DFT results

tetragonal CoNi4Fe3 (I4/mmm, No. 139), at the lattice parameters of CoPt4Fe3; HSE06; maximum local spin moment: 3.662 μ_B